First-principles data

crystal  symmetry  system  theory  remark  result
film of Pm3̄m Cu₃Au(100) on Pbca ZnAs(100)  -  -  r²SCAN+rVV10 with HSE06 band edges  this method failed a lab check: a barrier's change between two metals on one substrate  electron barrier 0.74 eV; hole barrier 0.17 eV
BaIr4Ge6  I-42m  -  DFT-r2SCAN  -  quadrupole coupling size (Ir) 255 MHz; highest NQR line (Ir) 129 MHz
CePd₃In₂  Pnma  -  DFT-r2SCAN  -  mean Bader basin volume (Ce) 20.3 Å³; mean Bader basin volume (Pd) 20.3 Å³; mean Bader basin volume (In) 18.9 Å³
Pm3̄n W(111)/R3m Sb₂TeSe₂(0001) interface  -  -  r²SCAN+rVV10  -  shortest distance across 2.76 Å; interface dipole -0.21 eV
CrS₂IO₈  C2/m  -  r²SCAN+SOC  -  magnetic anisotropy constant 0.030 MJ/m³; magnetic anisotropy energy 0.036 meV per magnetic atom
Fm3̄m ScSe(100)/Cm B₄C(010) interface  -  -  r²SCAN+rVV10  -  interface dipole -1.94 eV
FePd₉Sb₂  P4/mmm  -  r²SCAN+SOC  -  orbital moments (spins along c, Fe) 0.052 μB; orbital moments (spins along a, Fe) 0.069 μB
GaGeO₃  P3̄1m  Cl-for-O substitution, under the most favorable growth conditions for the defect  r²SCAN with HSE06 band edges  -  formation energy with Fermi level at valence band top (charge +1) -1.05 eV
AgSnO(AsO4)  C2/c  Al on Sn's site, in equilibrium with the phases into which the crystal would decompose  r²SCAN with HSE06 band edges  further charges may be stable  formation energy with Fermi level in mid gap 1.14 eV
MgIr₂Al  P4/mmm  -  DFT-r2SCAN  -  quadrupole coupling size (Ir) 13.1 MHz; highest NQR line (Ir) 6.65 MHz
MnZn6Al  P4/mmm  -  r²SCAN+SOC  -  orbital moments (spins along c, Mn) 0.010 μB; orbital moments (spins along a, Mn) 0.009 μB
Mn5C2  C2/c  -  DFT-r2SCAN  -  Curie Weiss temperature -649 K
Li₄US₄  C2/m  -  r²SCAN shifted to the HSE06 gap  -  efficiency of an ideal solar cell 0.5 μm thick by direct absorption 2.9 %
Li₂IrO₃  C2/c  -  DFT-r2SCAN  -  electrons per atom (filled shells, Ir 5d) 6.8; band centre from the valence band top (filled shells, Ir 5d) -3.82 eV; electrons per atom (filled shells, O 2p) 5.0; band centre from the valence band top (filled shells, O 2p) -4.36 eV
InAsTe₃  P2₁/m  holes  r²SCAN+SOC  The undoped crystal's own electrons and holes change the coefficient by 10 μV/K or more up to 10²⁰ per cm³ at 300 K, up to 10²¹ at 600 K and up to 10²¹ at 900 K, and the second set's often at heavier doping and lower temperature too. Those values, of which some even have their sign reversed, hang on the overlap, and on giving electrons and holes the same relaxation time. r2SCAN can close a real gap. HSE06 gives these bands a gap of 0.09 eV  Seebeck coefficient at 900 K (doping 1e+20 per cm³) -16 μV/K
VFeSb  P-3m1  -  DFT-r2SCAN  -  sizes of spin moments (with spin-orbit coupling, Fe) 2.30 μB; net spin moment (with spin-orbit coupling) 0.97 μB per formula unit
Ti₂O(PO₄)₂  P1̄  Nb-for-Ti substitution, Wyckoff position 2i (0.28, 0.77, 0.15), at the chemical potential limit that most favours the defect  r²SCAN with HSE06 band edges  further charges may be stable  formation energy with Fermi level at valence band top (charge +1) -3.17 eV; formation energy with Fermi level at valence band top (charge 0) 0.87 eV; formation energy with Fermi level at valence band top (charge -1) 6.57 eV
Nb12AuSn3  Pmmm  -  DFT-r2SCAN  -  field gradient Vzz (Au) 5.09 ×10²¹ V/m²; field gradient's asymmetry (Au) 0.14; quadrupole coupling size (Au) 67.3 MHz; highest NQR line (Au) 33.8 MHz
MgMn₃Fe₃P₄  P6̄m2  -  r²SCAN+SOC  -  magnetic anisotropy constant 0.30 MJ/m³; magnetic anisotropy energy 0.042 meV per magnetic atom; magnetic anisotropy field 0.79 T; magnetic hardness parameter 0.64; bound on the energy product 181 kJ/m³
Na2MnOsO6  I4/m  -  DFT-r2SCAN  -  spin wave stiffness 521 meV Å²; exchange stiffness 6.3 pJ/m
Lu3BC3  Cmcm  holes  r²SCAN+SOC  The undoped crystal's own electrons and holes change the coefficient by 10 μV/K or more up to 10²¹ per cm³ at 300 K, up to 10²¹ at 600 K and up to 10²¹ at 900 K, and the second set's often at heavier doping and lower temperature too. Those values, of which some even have their sign reversed, hang on the overlap, and on giving electrons and holes the same relaxation time. r2SCAN can close a real gap  Seebeck coefficient at 900 K (doping 1e+18 per cm³) -6 μV/K; Seebeck coefficient at 900 K (doping 1e+19 per cm³) -6 μV/K; Seebeck coefficient at 900 K (doping 1e+20 per cm³) -5 μV/K
K₂TiO₃  Cmcm  Ba-for-K substitution, under the most favorable growth conditions for the defect  r²SCAN with HSE06 band edges  further charges may be stable  formation energy with Fermi level at valence band top (charge 0) 0.59 eV
Pt₄Cu₇Au  P3̄m1  197Au Mössbauer spectrum  DFT-r2SCAN  -  quadrupole splitting (Au) 1.00 mm/s; field gradient Vzz (Au) 9.40 ×10²¹ V/m²; field gradient's asymmetry (Au) 0.00
MnFeRh₄Ga₂  P4/mmm  -  r²SCAN+SOC  -  orbital moments (spins along c, Mn) 0.020 μB; orbital moments (spins along c, Fe) 0.057 μB; orbital moments (spins along c, Rh) 0.019 μB; orbital moments (spins along a, Mn) 0.021 μB; orbital moments (spins along a, Fe) 0.059 μB; orbital moments (spins along a, Rh) 0.019 μB